Calculations on Ag₂BiLiNiO₅ (Cmcm) with r2SCAN+U yield a net magnetization of 0.00 Bohr magnetons per atom.